First-principles data

Q: What does r²SCAN+SOC give for the (100) face of W₂Mo (space group I4/mmm, No. 139) (11.0 Å slab)?
A: The specific surface energy is 4.10 J m⁻².

Task: estimate the HSE06 result for the (100) surface of TaMo10 (space group C2/m) (16.8 Å film) (remark: doubtful: it includes the strain energy of another functional's geometry).
Answer: specific surface energy 3.66 J m⁻²

Q: What does HSEsol give for the (110) face of Mg₄La₂PtAg (space group Amm2, No. 38) (9.7 Å slab) (remark: doubtful: it includes the strain energy of another functional's geometry)?
A: The specific surface energy is 1.21 J m⁻².

Q: What does PET-OMat-S (machine-learned potential) give for the (110) surface of AlN (space group P42/mnm) (13.1 Å film)?
A: The specific surface energy is 2.28 J m⁻².

Task: estimate the WC result for the (11-20) face of SrCu₂Se₂ (space group P-3m1, No. 164) (6.2 Å slab) (remark: doubtful: it includes the strain energy of another functional's geometry).
Answer: specific surface energy 0.44 J m⁻²

Task: estimate the TM result for the (11-20) face of BaLaNO (space group R3m, No. 160) (5.7 Å slab) (remark: doubtful: it includes the strain energy of another functional's geometry).
Answer: specific surface energy 1.21 J m⁻²

Task: estimate the SOGGA result for the (010) face of InAu₂SnBi (space group C2/m, No. 12) (8.9 Å slab) (remark: doubtful: it includes the strain energy of another functional's geometry).
Answer: specific surface energy 0.64 J m⁻²

Q: What does r²SCAN give for the (010) face of CdHg₂Zn₂Te₅ (space group R3m, No. 160) (6.7 Å slab)?
A: The specific surface energy is 0.23 J m⁻².

Task: estimate the MACE-MPA-0 (machine-learned potential) result for the (100) surface of MgCdZn4O6 (space group C2/m) (13.0 Å film).
Answer: specific surface energy 0.75 J m⁻²

Q: What does HSE06 give for the (10-10) face of Al₃As₂Sb (space group P6₃mc, No. 186) (7.1 Å slab)?
A: The specific surface energy is 0.60 J m⁻².

Task: estimate the r²SCAN result for the (10-10) face of In₂GaAs₂Sb (space group P-3m1, No. 164) (6.8 Å slab).
Answer: specific surface energy 0.45 J m⁻²

Q: What does r²SCAN give for the (100) face of La₃AlO (space group Cmcm, No. 63) (7.6 Å slab)?
A: The specific surface energy is 0.87 J m⁻².

Q: What does MS-B86bl give for the (001) face of ScPdAg (space group Cmcm, No. 63) (10.7 Å slab) (remark: doubtful: it includes the strain energy of another functional's geometry)?
A: The specific surface energy is 1.35 J m⁻².

Q: What does LDA give for the (010) face of BiGaSe₃ (space group P2₁/m, No. 11) (11.7 Å slab) (remark: doubtful: it includes the strain energy of another functional's geometry)?
A: The specific surface energy is 0.40 J m⁻².

Q: What does r²SCAN give for the (110) face of CaPtAl₄ (space group Cmcm, No. 63) (12.1 Å slab)?
A: The specific surface energy is 1.30 J m⁻².

Q: What does r²SCAN give for the (010) face of AgCuSnTe₃ (space group P2₁/m, No. 11) (4.3 Å slab) (remark: doubtful: it includes the strain energy of another functional's geometry)?
A: The specific surface energy is 0.27 J m⁻².